First-principles data

With r2SCAN+D3(BJ), we obtain for strontium copper telluride (SrCu$_2$Te$_2$) (#139) (remark: doubtful: it includes the strain energy of another functional's geometry) a ΔE$_f$ of -0.7 eV/atom. With DFT-LDA, we obtain for SrAg2Se2 (I4/mmm) a ΔE$_f$ of -0.8 eV/atom.